At the Boltzmann equation in r2SCAN+rVV10 level, Cs$_{2}$Ge$_{2}$Se$_{5}$ (space group C2/c) (temperature: 300) shows an average κ$_{L}$ at 300 K (BTE, r2SCAN) of 0.27 W m⁻¹ K⁻¹, a r2SCAN BTE phonon thermal conductivity κ$_{ph}$ in the direction of poorest heat conduction at 300 K of 0.21 W m⁻¹ K⁻¹, a highest-to-lowest directional ratio of lattice thermal conductivity κ$_{l}$ at 300 K obtained by solving the BTE with r2SCAN force constants of 1.62, a mean phonon Γ/ω (r2SCAN+vdW, 300 K) of 4.1 % and a wave-like tunneling fraction of the lattice thermal conductivity at 300 K from r2SCAN with van der Waals corrections of 47 %.
According to Boltzmann equation in r2SCAN+rVV10, SrMg$_{2}$As$_{2}$ (space group P$\bar{3}$m1) (temperature: 300, grain: 50) has an average κ$_{L}$ at 300 K (BTE, r2SCAN) of 8.79 W m⁻¹ K⁻¹ and a lattice part of the thermal conductivity at 50 nm grain size and 300 K calculated with dispersion-inclusive r²SCAN of 4.6 W m⁻¹ K⁻¹.
At the Boltzmann equation in r2SCAN level, KZnP (space group P6$_{3}$/mmc) (temperature: 300) shows an average κ$_{L}$ at 300 K (BTE, r2SCAN) of 6.34 W m⁻¹ K⁻¹.
At the Boltzmann equation in r2SCAN+rVV10 level, TaOCl2 (space group C2/m) (temperature: 300) shows an average κ$_{L}$ at 300 K (BTE, r2SCAN) of 9.93 W m⁻¹ K⁻¹, a r2SCAN BTE phonon thermal conductivity κ$_{ph}$ in the direction of poorest heat conduction at 300 K of 0.85 W m⁻¹ K⁻¹, a r2SCAN+rVV10 anisotropy ratio (max/min) of the lattice thermal conductivity at 300 K of 17.0, a mean phonon Γ/ω (r2SCAN+vdW, 300 K) of 2.0 % and a ratio of coherence conductivity κ$_{c}$ to total lattice thermal conductivity κ$_{L}$ at 300 K (BTE with the r2SCAN functional) of 2 %.
According to Boltzmann equation in r2SCAN, ZnGa$_{2}$TiN$_{4}$ (space group P2$_{1}$) has an average κ$_{L}$ at 300 K (BTE, r2SCAN) of 42.99 W m⁻¹ K⁻¹, a highest-to-lowest directional ratio of lattice thermal conductivity κ$_{l}$ at 300 K obtained by solving the BTE with r2SCAN force constants of 1.42, a lattice thermal conductivity along the least conductive direction at 300 K (r2SCAN) of 34.20 W m⁻¹ K⁻¹ and a mean relative phonon linewidth at 300 K (BTE, r2SCAN) of 0.7 %.
At the Boltzmann equation in r2SCAN+rVV10 level, ZrBrCl (space group P$\bar{6}$m2) (temperature: 300) shows an average κ$_{L}$ at 300 K (BTE, r2SCAN) of 18.00 W m⁻¹ K⁻¹.
According to Boltzmann equation in r2SCAN, PrDyO$_{2}$Te (space group P4/nmm) (temperature: 300) has an average κ$_{L}$ at 300 K (BTE, r2SCAN) of 4.90 W m⁻¹ K⁻¹, a lattice thermal conductivity along the least conductive direction at 300 K (r2SCAN) of 1.69 W m⁻¹ K⁻¹, a maximum-to-minimum directional phonon thermal conductivity ratio at 300 K from the r²SCAN functional of 3.8, a mean fractional phonon linewidth ⟨Γ/ω⟩ at T = 300 K from r²SCAN of 1.9 % and a ratio of coherence conductivity κ$_{c}$ to total lattice thermal conductivity κ$_{L}$ at 300 K (BTE with the r2SCAN functional) of 3 %.
According to Boltzmann equation in r2SCAN, CsNbWN4 (space group P63) (temperature: 300) has an average κ$_{L}$ at 300 K (BTE, r2SCAN) of 1.55 W m⁻¹ K⁻¹.
According to Boltzmann equation in r2SCAN+rVV10, ErOI (space group P4/nmm) (temperature: 300) has an average κ$_{L}$ at 300 K (BTE, r2SCAN) of 6.27 W m⁻¹ K⁻¹, a r2SCAN BTE phonon thermal conductivity κ$_{ph}$ in the direction of poorest heat conduction at 300 K of 0.67 W m⁻¹ K⁻¹, a r2SCAN+rVV10 anisotropy ratio (max/min) of the lattice thermal conductivity at 300 K of 13.4, a mean phonon Γ/ω (r2SCAN+vdW, 300 K) of 1.6 % and a ratio of coherence conductivity κ$_{c}$ to total lattice thermal conductivity κ$_{L}$ at 300 K (BTE with the r2SCAN functional) of 2 %.
According to Boltzmann equation in r2SCAN, OsPS (space group P2$_{1}$/c) (temperature: 300) has an average κ$_{L}$ at 300 K (BTE, r2SCAN) of 42.84 W m⁻¹ K⁻¹ and a ratio of coherence conductivity κ$_{c}$ to total lattice thermal conductivity κ$_{L}$ at 300 K (BTE with the r2SCAN functional) of 0.0 %.
According to Boltzmann equation in r2SCAN+rVV10, Y$_{2}$MgCBr$_{4}$ (space group P$\bar{3}$m1) (temperature: 300) has an average κ$_{L}$ at 300 K (BTE, r2SCAN) of 5.43 W m⁻¹ K⁻¹, a r2SCAN BTE phonon thermal conductivity κ$_{ph}$ in the direction of poorest heat conduction at 300 K of 0.58 W m⁻¹ K⁻¹, a highest-to-lowest directional ratio of lattice thermal conductivity κ$_{l}$ at 300 K obtained by solving the BTE with r2SCAN force constants of 13.43, a mean relative phonon linewidth at 300 K (BTE, r2SCAN) of 2.0 % and a ratio of coherence conductivity κ$_{c}$ to total lattice thermal conductivity κ$_{L}$ at 300 K (BTE with the r2SCAN functional) of 2 %.
At the Boltzmann equation in r2SCAN+D4 level, HfSe$_{3}$ (space group P2$_{1}$/m) (temperature: 300) shows an average κ$_{L}$ at 300 K (BTE, r2SCAN) of 4.44 W m⁻¹ K⁻¹.
According to Boltzmann equation in r2SCAN, IrSb$_{2}$ (space group P2$_{1}$/c) (temperature: 300) has an average κ$_{L}$ at 300 K (BTE, r2SCAN) of 14.10 W m⁻¹ K⁻¹.
According to Boltzmann equation in r2SCAN, rutile MgF$_{2}$ (temperature: 300) has an average κ$_{L}$ at 300 K (BTE, r2SCAN) of 22.32 W m⁻¹ K⁻¹. Experiment gives it a thermal conductivity of 15 W/(m K) (293 K).
According to Boltzmann equation in r2SCAN, beta-PtO$_{2}$ (space group Pnnm) (temperature: 300) has an average κ$_{L}$ at 300 K (BTE, r2SCAN) of 124.58 W m⁻¹ K⁻¹.
According to Boltzmann equation in r2SCAN, AgMgAuO4 (space group Imma) (temperature: 300) has an average κ$_{L}$ at 300 K (BTE, r2SCAN) of 16.86 W m⁻¹ K⁻¹.
According to Boltzmann equation in r2SCAN, Tl$_{2}$Cu$_{2}$Sn$_{3}$Se$_{8}$ (space group C2/m) (temperature: 300) has an average κ$_{L}$ at 300 K (BTE, r2SCAN) of 0.72 W m⁻¹ K⁻¹, a r2SCAN BTE phonon thermal conductivity κ$_{ph}$ in the direction of poorest heat conduction at 300 K of 0.26 W m⁻¹ K⁻¹ and a highest-to-lowest directional ratio of lattice thermal conductivity κ$_{l}$ at 300 K obtained by solving the BTE with r2SCAN force constants of 3.74.
According to Boltzmann equation in r2SCAN, lambda-LaBO$_{3}$ (temperature: 300, grain: 20) has an average κ$_{L}$ at 300 K (BTE, r2SCAN) of 4.19 W m⁻¹ K⁻¹, a r2SCAN BTE phonon thermal conductivity κ$_{ph}$ in the direction of poorest heat conduction at 300 K of 4.05 W m⁻¹ K⁻¹, a highest-to-lowest directional ratio of lattice thermal conductivity κ$_{l}$ at 300 K obtained by solving the BTE with r2SCAN force constants of 1.08, a mean relative phonon linewidth at 300 K (BTE, r2SCAN) of 2.2 %, a ratio of coherence conductivity κ$_{c}$ to total lattice thermal conductivity κ$_{L}$ at 300 K (BTE with the r2SCAN functional) of 7 % and a κ$_{L}$ (r2SCAN, T = 300 K, grain size 20 nm) of 2.3 W m⁻¹ K⁻¹.
At the Boltzmann equation in r2SCAN+rVV10 level, K$_{2}$GeAs$_{2}$ (space group Ibam) shows an average κ$_{L}$ at 300 K (BTE, r2SCAN) of 1.49 W m⁻¹ K⁻¹, a r2SCAN BTE phonon thermal conductivity κ$_{ph}$ in the direction of poorest heat conduction at 300 K of 0.86 W m⁻¹ K⁻¹ and a highest-to-lowest directional ratio of lattice thermal conductivity κ$_{l}$ at 300 K obtained by solving the BTE with r2SCAN force constants of 2.89.
At the Boltzmann equation in r2SCAN+rVV10 level, BaB$_{2}$S$_{4}$ (space group I422) (temperature: 300) shows an average κ$_{L}$ at 300 K (BTE, r2SCAN) of 8.99 W m⁻¹ K⁻¹.
At the Boltzmann equation in r2SCAN level, ferroelectric LiNbO$_{3}$ (temperature: 300, grain: 20) shows an average κ$_{L}$ at 300 K (BTE, r2SCAN) of 4.56 W m⁻¹ K⁻¹ and a κ$_{L}$ (r2SCAN, T = 300 K, grain size 20 nm) of 2.7 W m⁻¹ K⁻¹. As measured, it has a thermal conductivity of 4.18 W/(m K).
At the Boltzmann equation in r2SCAN+rVV10 level, CsPd$_{2}$Se$_{3}$ (space group R$\bar{3}$m) shows an average κ$_{L}$ at 300 K (BTE, r2SCAN) of 1.64 W m⁻¹ K⁻¹, a r2SCAN BTE phonon thermal conductivity κ$_{ph}$ in the direction of poorest heat conduction at 300 K of 0.60 W m⁻¹ K⁻¹, a mean phonon Γ/ω (r2SCAN+vdW, 300 K) of 1.2 % and a highest-to-lowest directional ratio of lattice thermal conductivity κ$_{l}$ at 300 K obtained by solving the BTE with r2SCAN force constants of 3.57.
At the Boltzmann equation in r2SCAN level, NaZnP (space group P6$_{3}$/mmc) (temperature: 300) shows an average κ$_{L}$ at 300 K (BTE, r2SCAN) of 4.21 W m⁻¹ K⁻¹.
According to Boltzmann equation in r2SCAN, O3-NaRhO2 (space group R-3m) (temperature: 300, grain: 20) has an average κ$_{L}$ at 300 K (BTE, r2SCAN) of 40.08 W m⁻¹ K⁻¹, a r2SCAN BTE phonon thermal conductivity κ$_{ph}$ in the direction of poorest heat conduction at 300 K of 9.34 W m⁻¹ K⁻¹, a highest-to-lowest directional ratio of lattice thermal conductivity κ$_{l}$ at 300 K obtained by solving the BTE with r2SCAN force constants of 5.94, a mean relative phonon linewidth at 300 K (BTE, r2SCAN) of 1.0 %, a ratio of coherence conductivity κ$_{c}$ to total lattice thermal conductivity κ$_{L}$ at 300 K (BTE with the r2SCAN functional) of 0.0 % and a κ$_{L}$ (r2SCAN, T = 300 K, grain size 20 nm) of 11.3 W m⁻¹ K⁻¹.